{"compound": "Cu", "space_group": "Fm-3m, No. 225", "system": "solute element Si at the (111)-oriented free surface, hcp-site adsorption of Si on the 12.4 Å wide terraces of unreconstructed (557), A steps ({100} microfacets), 1 adatom per 7.6 Å of step", "method": "DFT-PBEsol", "remark": "converged only to about 0.04 eV", "change in the work function from the clean surface's [eV]": 0.02}